When RhCp(CO)2 adsorbed on Rh(111) precovered with 5.1 O per nm² (1.57 nm² cell) is calculated with rev-vdW-DF2 (remark: this method missed its lab check on clean surfaces; it may split as it lands), the change in E_ads with respect to the pristine surface (positive = less strongly bound) is 0.44 eV.
We ran r2SCAN+SOC on Nb5Ni4P4 in I4/m (r2SCAN structure) and found that its mean Fermi velocity vF is 2.74 ×10⁵ m/s.
We ran r2SCAN+rVV10 on the band of the wag of NH2 bonded to Si (mixed with the Si-N stretch of NH2 bonded to Si; the higher in wavenumber of 2 such; one mode per cell) at the reacting site after the step N-H* + MoO2Cl2 → N-MoO2Cl* + HCl on 2×1-reconstructed (100) face of silicon with each row consisting of identically oriented NH2–Si–Si–H dimers (1.2 nm² cell) (remark: the product may have lower forms) and found that its contribution of the assigned motion to the band is 64 %.
We ran optB88-vdW//rev-vdW-DF2 on adsorbed AlH3Cl + adsorbed Cu → adsorbed AlH2Cl + adsorbed CuH on Al-terminated θ-CuAl2(001) (remark: the same calculation in rev-vdW-DF2 missed its lab check; the surface itself rearranges; the saddle has no imaginary mode on a rigid slab) and found that its activation barrier from reactants adsorbed at infinite separation is 0.27 eV.
When one CH4 molecule in amorphous SiO2 (low density) (at one cell's bottleneck, in a ring of 9 Si and 9 O atoms, centred 2.6 Å from the nearest atom of the undisturbed glass, closest contact H to O 2.38 Å) is calculated with r2SCAN on r2SCAN+rVV10 geometries (remark: not checked against measurements; the glass is a bond-switching model), the bottleneck energy of the easiest permeation path through the glass, relative to the permeant in vacuum is 0.41 eV and the bottleneck energy of the easiest diffusion path through the glass, relative to the most stable site is 0.48 eV.
We ran DD-r2SCAN on K on Zn's site in wurtzite ZnO in P63mc (net spin 1 μB at charge 0 and 0 μB at charge -1) and found that its generalised configuration coordinate offset ΔQ between the 0 and -1 charge states is 3.14 amu^½ Å and its ΔR_max between charge states 0 and -1 is 0.19 Å.
When the reaction 10/3 RuAl(s) + [RuF5]2(g) → 10/3 AlF3(s) + 16/3 Ru(s) is calculated with r2SCAN+rVV10//rev-vdW-DF2 (remark: this method missed its lab check, putting depositions too far uphill), the electronic reaction energy ΔEr is -25.30 eV, the Gibbs reaction energy at 200 °C, all gases at 1 bar each is -23.71 eV, the Gibbs reaction energy at 300 °C, all gases at 1 bar each is -23.40 eV and the Gibbs reaction energy at 400 °C, all gases at 1 bar each is -23.09 eV.
We ran harmonic transition-state theory on rev-vdW-DF2 on dissociation of adsorbed Ta(C2H5)I4 into Ta(C2H4)I4* and H* on Al-terminated Al3Ta(110) (remark: this method missed its lab check on barriers) and found that its log10 of the forward rate constant in s⁻¹ at 200 °C is -0.7, its log10 of the forward rate constant in s⁻¹ at 300 °C is 1.6 and its log10 of the forward rate constant in s⁻¹ at 400 °C is 3.2.
When interstitially dissolved C at the [001] symmetric tilt Σ5 (310) boundary in CsCl-type NiAl (most stable site, one solute atom per 0.78 nm²) is calculated with r2SCAN, the distance between the carbon solute and its closest nickel neighbor is 2.05 Å, the distance between the carbon solute and its closest aluminum neighbor is 2.20 Å and the Voronoi volume of the C solute is 7.8 Å³.
We ran r2SCAN-D4//ωB97X-D3(BJ) on dissociative electron attachment to gas-phase IrH(CO)4 yielding H⁻ and Ir(CO)4 (remark: not checked against measurements) and found that its thermochemical onset at 0 K is 2.35 eV.
We ran scalar-relativistic ωB97M-V on the H–Mn pair (neutral atoms, isolated) (lowest electronic state found, head-on collision, by centre-of-mass energy) (remark: not checked against measurements) and found that its r_min at 1 eV is 1.119 Å, its r_min at 3 eV is 1.017 Å, its r_min at 10 eV is 0.833 Å, its r_min at 30 eV is 0.630 Å, its r_min at 100 eV is 0.4314 Å and its r_min at 300 eV is 0.2827 Å.
We ran PBE0-D3(BJ)//ωB97X-D3(BJ) on electron-impact cracking of WCl5(NH2) gas to WCl4(NH2)⁺ + Cl + 2e⁻ (remark: not checked against measurements) and found that its thermochemical onset at 0 K is 10.23 eV.
We ran DD-PBE0 on HSE06 geometries on a hafnium monovacancy in ferroelectric orthorhombic HfO2 (charge -1, spin 1/2, about C1 symmetry, nucleus: O with 4 Hf at 2.14 to 2.29 Å, 2.48 Å from the atom with the most spin) (remark: the state is in doubt; the electron may be partly the host's own) and found that its isotropic hyperfine interaction with the oxygen-17 nucleus is 0.17 MHz, its axial component of the ¹⁷O hyperfine tensor, (A∥ − A_iso)/2 is -4.29 MHz, its nuclear quadrupole coupling constant of ¹⁷O is -1.24 MHz and its site spin magnetisation (Voronoi-cell integration) is 0.022 electrons.
We ran LDA on a 4-layer stack of GaS in AbbA BccB AbbA BccB stacking (sites lettered from the bottom, anions in capitals) (remark: not checked against measurements) and found that its VB edge position relative to E_vac on the upper side is -5.811 eV and its EC − E_vac,top is -4.196 eV.
We ran r2SCAN+rVV10 on the reaction O-[C5H13O2Si]* + Hf(NMe2)4 → O-Hf(NMe2)3* + [C5H13O2Si]NMe2 (Hf(NMe2)4 = tetrakis(dimethylamido)hafnium) at a full inhibitor layer of trimethoxy(propyl)silane (bound by Si(nPr)(OMe)3 + H* → SiC5H13O2* + CH4O; 1.6 per nm²), less one molecule per cell, on amorphous Ta2O5 with 4.7 OH/nm² (1.27 nm² cell) (remark: not checked against measurements; one patch of a glass that a learned potential made; other bonds change too; the slab has a lower form) and found that its reaction energy from the separated reactants to the adsorbed products is -0.14 eV and its reaction energy from the separated reactants to the separated products is -1.48 eV.
We ran rev-vdW-DF2 on an adlayer of MeCp on Si-terminated HfSi(210) (axes b < c < a) (1.07 nm² cell) (remark: not checked against measurements) and found that its mean energy of formation per adsorbate from CH4(g) and H2(g) at 0.9 per nm² is 4.84 eV, its mean energy of formation per adsorbate from CH4(g) and H2(g) at 1.9 per nm² is 4.88 eV, its mean energy of formation per adsorbate from CH4(g) and H2(g) at 2.8 per nm² is 5.15 eV and its mean energy of formation per adsorbate from CH4(g) and H2(g) at 3.7 per nm² is 5.54 eV.
We ran ωB97X-D3(BJ) on the reactant complex of the gas-phase abstraction Ni(dmap)2 + H → Ni(CH3N(CH2)CH2CH(CH3)O)(dmap) + H2 (doublet; dmap: 1-dimethylamino-2-propoxide) and found that its C–H distance (bond broken in the reaction) is 1.10 Å, its MBO(C–H) for the bond broken during the reaction is 0.95, its interatomic distance for the H-H bond made in the reaction is 2.79 Å and its Mayer bond index for the H-H bond formed by the reaction is 0.00.
We ran rev-vdW-DF2 on cyclo[CH2CH2CH2CH2CH2CH2] adsorbed on W(110) (remark: this method missed its lab check) and found that its adsorption energy ΔE_ads (exothermic negative) is -0.64 eV and its formation energy relative to CH4(g) and H2(g) is 3.17 eV.
When scandium at the indium position in ZnInGaO4 in R3m (ordered model, neutral, 1e20 defects/cm³, averaged over directions) is calculated with HSE06 (partly with r2SCAN force constants) + T-matrix and Boltzmann transport (remark: the same calculation in r2SCAN missed its lab check; the real, disordered material conducts heat much less well), the κph at T = 200 K is 41.1 W m-1 K-1, the κph at T = 400 K is 17.1 W m-1 K-1 and the κph at T = 600 K is 10.8 W m-1 K-1.
We ran transition-state theory on HSE06-D3(BJ)//r2SCAN+rVV10 on the reaction Ru(dmbd)(CO)3 → Ru(dmbd)(CO)2* + CO (Ru(dmbd)(CO)3 = tricarbonyl(2,3-dimethylbutadiene)ruthenium) at a full inhibitor layer of acetylacetone (enol) (bound by Hacac + NH2* → C5H7O2* + NH3; 3.4 per nm²), less one molecule per cell, on non-crystalline Si3N4 with 4.3 surface NH2 and 4.3 surface NH per square nanometer (1.16 nm² cell, gas at 10 Pa) (remark: not checked against measurements; a higher saddle may lie on the way; a spectator ligand has slipped on or left its metal; from a constrained structure, not a true saddle; its edge-sharing tetrahedra may be unusually reactive; one patch of a glass that a learned potential made; the constraint may raise the top; the slab has a lower form; the true top may be higher; with estimated vibrations) and found that its log k (base 10, k in s⁻¹) for the surface reaction from the adsorbed state at 250 °C is -22.0.
We ran ωB97M-V/C-PCM//B3LYP-D4 with no outer waters and a literature proton hydration energy on the reaction [SiF3(OH)(H2O)](aq) ⇌ [SiF3(OH)2]⁻(aq) + H⁺(aq) (remark: the same calculation in ωB97M-V/SMD missed its lab check) and found that its acid dissociation exponent at 25 °C is -4.4.
We ran RPBE//rev-vdW-DF2 on the Ir(CH2CHCH2)(CO)3 + H → Ir(CO)3 + CH3CHCH2 reaction with all species adsorbed on Ir(111) (remark: this method puts whole depositions too far uphill; a bond is so stretched that an adsorbate may be little more than its pieces; a ligand is bound by another atom than usual) and found that its ΔE_rxn (species adsorbed separately) is -0.51 eV.
We ran r2SCAN on the Al-H pair (Al on Ru's site and interstitial H) in Ru in P63/mmc (96-site supercell, 2.02 Å apart, sharing 4 host neighbours, H beside 5 Ru) (remark: not checked against measurements) and found that its binding energy of the complex (positive if association is favoured) is -0.053 eV.
We ran r2SCAN on an O atom (bonded to 4 In at 2.07 to 2.31 Å) in amorphous In2O3 (defect-free, quenched sample 2) (remark: such values missed their lab check; a learned potential made the glass) and found that its nuclear quadrupole coupling constant C_Q of ¹⁷O is -2.84 MHz and its EFG asymmetry parameter η is 0.82.